Simulation summary

Hg4SnS5 [R-3m] by DFT (r2SCAN) => heat of formation -0.15 eV/atom
Rb2FeSe2 [Ibam] by HISS (remark: doubtful: it relaxed to a cell whose proportions differ from the given one's by over 8%) => calculated band gap 2.22 eV
LiNiNO4 [Pnma] by PBE+U => cell length a 9.292 Å, cell length b 3.703 Å, c 9.625 Å
Mg2Al [Pnma] by DFT (r2SCAN) => bulk modulus K 50 GPa
Hf2Zr2RuRh3 [Cm] by hybrid DFT (HSE06) (remark: doubtful: it includes the strain energy of another functional's geometry) => heat of formation -0.99 eV/atom
Al7P3AsSb3 [Imm2] by PET-OMAD-S (machine-learned potential) => mean atomic volume 19.1 Å^3/atom
ScPt2Zn [P4/mmm] by DFT-PBEsol => cell length a 3.308 Å, c 5.709 Å, crystal density 13.30 g/cc, mean nearest-neighbour distance 2.725 Å
Ir3Fe3Cu2 [Cmmm], -1.2% biaxial strain in the (001) plane by hybrid DFT (HSE06) (remark: doubtful) => mean atomic volume 13.0 Å^3/atom